We ran PBE0-D3(BJ) on r²SCAN+rVV10 geometries on the reaction Si-O + H2 → Si-H + H-O of one molecule with one Si-O bond in densified SiO₂ glass (for the bond that gave the lowest TS in the search) (remark: barely checked against measurements; the glass is a bond-switching model; probably about 0.2 eV too low, to judge by coupled cluster on molecules) and found that its activation energy relative to the molecule's lowest-energy state next to the bond is 1.61 eV.
When the reaction CH3* + H* → CH4(g) (recombinative desorption) at two top atoms that face each other across a trough (Ge-CH3 and Ge-H) on H-covered Ge(110) surface, apart from the reacting sites (1.36 nm² supercell) is calculated with r²SCAN+rVV10 (remark: this method missed its lab check on barriers; a state with two lone dangling bonds may have a lower, spin-polarized form), the activation energy from the start of the reaction path is 2.13 eV and the reverse activation energy from the adsorbed products is 0.95 eV.